crystal  theory  remark  hole injection barrier [eV]
a-ZrO2–crystalline TaTi interface, with 7 O/nm² at the interface  r2SCAN with HSE06 band edges  a learned potential made the glass; doubtful  4.007